Computed values

Q: What does PBEsol give for TiVN2 (space group R-3m) (-2.4% uniaxial deformation along [11-20])?
A: The density of states within about 0.2 eV of the Fermi energy is 0.522 states/eV per atom, the average electron speed at the Fermi level is 4.968 10⁵ m/s, the strain energy is 7.843 meV/atom and the tension-positive uniaxial stress is -11.68 GPa.

Q: What does PBEsol+DMFT give for MnAgTl2Te4 (space group I-42m)?
A: The max. long-lived d moment (PM state) is 3.974 Bohr magnetons and the highest instantaneous on-site magnetic moment of the d electrons is 4.057 Bohr magnetons.

Q: What does r2SCAN give for YAlN2 (space group C2/m)?
A: The electron band mass is 0.39 m₀.

Q: What does HSE06 give for Al5SeP4 (space group R-3m)?
A: The E_f is -0.48 eV per atom.

Task: estimate the HSE06 result for La2MnZnAs2S2 (space group P-4m2) ((100) plane strained biaxially by +1%).
Answer: total magnetic moment per atom 0.00 μB/atom

Task: estimate the SevenNet-l3i5 (machine-learned potential) result for Ca2ZnIn2 (space group C2/m).
Answer: K0 40 GPa

Task: estimate the PBEsol result for disodium hexafluorotitanate (space group P-31m) (at the lattice parameters of Na2ZrF6).
Answer: computed bandgap energy 4.87 eV

Q: What does HSE06 give for AgZn2GaO4 (space group C2)?
A: The median ħω of optical transitions is 8.713 eV.